GGA-PBEsol predicts that NaHgS (No. 12) has an avg. 1NN shell distance (S site) of 2.383 Å.

HSE06+D3 predicts that C4H6S2 (P21/c) has an avg. 1NN shell distance (S site) of 1.493 Å.

HSE06+D3 predicts that C8H7NS2 (P21) has an avg. 1NN shell distance (S site) of 1.629 Å.

r²SCAN+rVV10 gives WSnS4 (No. 8) (remark: doubtful: the result may have an error that comes from the set-up or the analysis) an avg. 1NN shell distance (S site) of 2.494 Å.

HSE predicts that BeCdHgS3 (No. 8) has an avg. 1NN shell distance (S site) of 2.283 Å.

HSE gives Y2Zr2S7 (C2/m) an avg. 1NN shell distance (S site) of 2.629 Å.

GGA-PBEsol predicts that TeS3O8 (No. 5) has an avg. 1NN shell distance (S site) of 1.533 Å.

r²SCAN+rVV10 predicts that C5FeS5 (C2/c) has an avg. 1NN shell distance (S site) of 1.543 Å.

r²SCAN predicts that MgWS4 (P2/c) has an avg. 1NN shell distance (S site) of 2.423 Å.

r²SCAN predicts that Ag6AsPS8 (No. 6) (remark: doubtful: the result may have an error that comes from the set-up or the analysis) has an avg. 1NN shell distance (S site) of 2.381 Å.

r²SCAN+D3(BJ) gives Ba2BiSb3S8 (Cm) an avg. 1NN shell distance (S site) of 2.617 Å.

r²SCAN+D3(BJ) gives C7H4Br2S (No. 11) an avg. 1NN shell distance (S site) of 1.668 Å.

HSE gives Lu2Si2S7 (C2/m) an avg. 1NN shell distance (S site) of 2.112 Å.

GGA-PBEsol gives WS3 (P21/c) an avg. 1NN shell distance (S site) of 2.264 Å.

HSE predicts that SrAg2S2 (No. 15) has an avg. 1NN shell distance (S site) of 2.563 Å.

HSE gives Ge2S5 (C2/m) an avg. 1NN shell distance (S site) of 2.489 Å.